Calculated properties

C1 Ge4, (11-20) surface slab, about 7 Å thick ({110} on the underlying cubic axes) by r2SCAN meta-GGA -> mean density of states in a window of roughly ±0.2 eV centred on EF 0.319 states/eV per atom
C2 N1 Ti6 (P42/mnm), (100) slab, 9.9 Å film by DFT-LDA -> mean density of states in a window of roughly ±0.2 eV centred on EF 0.718 states/eV per atom
Co2 Sc2 Si1 (C2/c) by r2SCAN meta-GGA -> mean density of states in a window of roughly ±0.2 eV centred on EF 0.829 states/eV per atom
Ta8 V1 (I4/mmm), (110) slab, 13.8 Å film by r²SCAN+SOC -> mean density of states in a window of roughly ±0.2 eV centred on EF 1.296 states/eV per atom
Cu3Ge (I4/mmm), (100) surface, 7.3 Å film by HSE06 hybrid DFT -> mean density of states in a window of roughly ±0.2 eV centred on EF 0.236 states/eV per atom
bct elemental tin (I4/mmm), (101) slab, 15.4 Å film by DFT-LDA -> mean density of states in a window of roughly ±0.2 eV centred on EF 0.616 states/eV per atom
Ag1 Au1 Mg2, (110) surface slab, about 9 Å thick, with Cd for the outermost Ag by rev-vdW-DF2 (remark: doubtful) -> mean density of states in a window of roughly ±0.2 eV centred on EF 0.303 states/eV per atom
SrCa5Zn6 (Cmmm), (010) surface, 7.8 Å film by r²SCAN+SOC -> mean density of states in a window of roughly ±0.2 eV centred on EF 0.806 states/eV per atom
Cu1 Ni3 Ti2 (P-3m1) by r²SCAN+rVV10 -> mean density of states in a window of roughly ±0.2 eV centred on EF 0.846 states/eV per atom
Se4 Ti5 (I4/m), (110) slab, 13.6 Å film by DFT (PBEsol) -> mean density of states in a window of roughly ±0.2 eV centred on EF 0.655 states/eV per atom
Rh2 Sc1 Si2 (I4/mmm), (100) slab, 5.9 Å film by HSE06 hybrid DFT -> mean density of states in a window of roughly ±0.2 eV centred on EF 0.322 states/eV per atom
thulium, (001) surface slab, about 8 Å thick by DFT (PBEsol) (remark: doubtful) -> mean density of states in a window of roughly ±0.2 eV centred on EF 11.28 states/eV per atom, DOS spin polarization near EF -29.27 %, maximum spin magnetic moment on a single atom 1.288 Bohr magnetons